## tetragonal LaAg4 (I4/mmm)
DFT-r2SCAN results
bare plasma frequency ωpl: 4.87 eV
Fermi velocity vF (rms): 7.09 ×10⁵ m/s
resistivity–mean free path product (ρλ): 15.5 ×10⁻¹⁶ Ω m²
minimum plasma energy ħω_p: 4.30 eV
plasma frequency along the direction where it is highest: 5.13 eV
resistivity scaling figure of merit ρλ for the best axis: 14.3 ×10⁻¹⁶ Ω m²